DFT results

Q: What does PBEsol give for NiAs-type MgTe (P63/mmc) (+1% biaxial strain in the (10-10) plane)?
A: The static dielectric constant is 20.
As measured, unstrained MgTe (β, wurtzite, P63mc) has a static permittivity of 6.1.

Task: estimate the PET-OMat-S (machine-learned potential) result for cubic CoPdSi (#216).
Answer: bulk modulus 168 GPa